First-principles data

Crystal  Symmetry  Case  Theory  Enthalpy of formation [eV/atom]  observed
BaAg2SnSe4  #23  -  r²SCAN+rVV10  -0.9  -
In2NF3  #122  -  HSE06 hybrid DFT  -1.6  -
YFe2H4  I41/a  -  r2SCAN meta-GGA  -0.2  -
LiMn2Ir4Ga  #166  -  r2SCAN meta-GGA  -0.4  -
CaHg4F10  #166  -  r²SCAN+rVV10  -2.2  -
GdBiCuO4  #63  -  r2SCAN meta-GGA  -2.0  -
CaCuAsF  #129  -  r2SCAN meta-GGA  -1.9  -
K2Y3Te4  #164  -  r²SCAN+rVV10  -1.4  -
AgNiCl3  #161  -  r²SCAN+U  -0.8  -
Li2BaPbF6  #146  -  DFT (PBEsol)  -3.0  -
Cs2LiVO4  #36  -  DFT (PBE)  -2.3  -
Eu(PF6)Cl  #129  -  r²SCAN+rVV10  -3.1  -
W11Mo2C13  #187  -  r2SCAN meta-GGA  -0.2  -
Zr2AlSi2  #71  -  r2SCAN meta-GGA  -0.8  -
LaMgCu2  #225  treated as non-magnetic  DFT (PBE)  -0.2  -
Li2CO3  Imm2  -  r²SCAN+rVV10  -2.0  Li2CO3 (C2/c): formation enthalpy -1215.9 kJ/mol (298 K)
Zr6B2S7  #162  -  DFT (PBE)  -1.3  -
TiNi4Si  #65  -  r2SCAN meta-GGA  -0.4  -
MgNiO2  C2/m  -  r2SCAN meta-GGA  -2.1  -
3.65 Å phase (MgSi(OH)6)  #4  -  r2SCAN meta-GGA  -1.8  -
AgNiCo3O8  #12  -  r²SCAN+U  -0.8  -
KAlTiO4  P-3  -  r2SCAN meta-GGA  -3.1  -
LuPaRh2  #11  -  r2SCAN meta-GGA  -0.9  -
KAgCoTe2  #66  -  r²SCAN+rVV10  -0.4  -
ordered Na0.4Li0.6N3  #12  -  r2SCAN meta-GGA  -0.1  -
ScNiBeAl  #216  -  DFT (PBE)  -0.4  -
PbW3O9  Cmcm  -  r2SCAN meta-GGA  -2.2  -
K4MnMo3O12  #1  -  r²SCAN+U  -2.1  -
Cs2Ba2Sr2W2O11  #1  -  DFT (PBEsol)  -2.6  -
Hf5Sn2Te3Se9  #8  -  r²SCAN+rVV10  -1.2  -
Mg2B2O5  P-1  -  r2SCAN meta-GGA  -2.9  -
BiCuSBr2  #63  treated as non-magnetic  r²SCAN+rVV10  -0.5  -